First-principles data

Crystal; Symmetry; Case; Theory; Remark; Result
β-gallium sesquioxide; #12; S_O–V_Ga center, Ga site: 4-fold O coordination, mean distance 1.84 Å, O site: 3-fold Ga coordination, mean distance 1.87 Å, net moment 0 μB (q = +1) and 1 μB (q = 0); HISS; "one charge is never the lowest (negative U); the same atoms are lower as another defect; a lower electronic state was found; it has rearranged away from the named sites; such values missed their lab check"; E_opt (vertical), electron photoionization to the conduction band from charge 0 4.08 eV
copper (Cu); #225; (100) cleavage through a layer of substitutional Ir on Cu sites, Γ_Ir = 3.92 nm⁻² (1 per 4 primitive 2D cells), cell charge q = 0, cleaved between atomic planes spaced by 1.79 Å; RPBE on rescaled r2SCAN geometries; the same calculation in r2SCAN missed its lab check; "change in relaxed work of separation per Ir atom (bulk-to-surface segregation energy, negative if embrittling) 0.65 eV; relative change in relaxed W_sep vs. the pure crystal 15.5 %"
cubic yttrium sesquioxide; -; Sc_Y, most stable configuration of each charge state; HSEsol; "the supercell may bias an open shell's anisotropy; not checked against measurements"; "lowest principal value of the force dipole tensor at defect charge q = -1, Fermi level at the top of the valence band (positive when it dilates the crystal) -6.5 eV; middle eigenvalue of the elastic dipole tensor, charge state -1, EF at the valence band maximum (positive for lattice expansion) -4.6 eV; largest eigenvalue of the defect force-dipole tensor at charge -1, with the Fermi level at the valence band edge (positive when the defect expands the lattice) -2.2 eV"
amorphous InGaZnO4 of low density (5.53 g/cm³); -; "O atom (bonded to 3 In and 1 Zn; 3.80 Å from the defect) at an O vacancy with one H 2.5 Å away (charge -1; as H on metal; the missing O was bonded to 4 In; the metals nearest to the vacant site are In at 1.9 Å, In at 2.0 Å, In at 2.5 Å, In at 2.7 Å and Ga at 3.6 Å)"; DFT (r2SCAN); "not checked against measurements; a learned potential made the glass; metals trap two of the electrons, and in HSE06 such forms are almost never as stable as charge +1; includes a lasting rearrangement of the glass; without the cell's charged background, about 0.2 eV higher per unit of positive charge; with the core hole its sign may differ"; "initial-state O 1s core-level shift (CLS) from the mean O binding energy in the defect-free film -0.37 eV; O 1s binding energy shift in the initial-state approximation, relative to the same atom without the defect 0.00 eV"